First-principles data

We ran rev-vdW-DF2 on Mo(OH)Cl4* → MoCl4* + OH* on Mo(110) (remark: this method missed its lab check) and found that its forward activation barrier from the adsorbed reactant is 0.30 eV.
When reacted SF6 (split into F3S (on Ir) and 3 × F (on Ir)) on bare Ir(111) (coverage 0.98 per nm²) is calculated with r²SCAN on r²SCAN+rVV10 geometries (remark: other products may be lower), the work function Φ of the adsorbate/substrate system is 5.88 eV.